| compound | space group | case | functional | remark | result |
|---|---|---|---|---|---|
| 1T-S₂Ta | - | - | optB88-vdW | - | incompressibility 52 GPa |
| trigonal BiNb₂S₄Sb | P-3m1, trigonal | - | GGA-PBE | - | volume per atom 21.6 Å³/atom |
| rhombohedral CdMgO₆Sn₂ | R3, rhombohedral | +2.4% (11-20) biaxial strain, out-of-plane dimension fixed | HSE06 hybrid DFT | doubtful: it includes the strain energy of another functional's geometry | total energy per atom referenced to zero strain 32.68 meV per atom |
| monoclinic LaSi₄Zr₃ | Pm, monoclinic | - | TPSS | - | theoretical VBM–CBM gap 0.00 eV |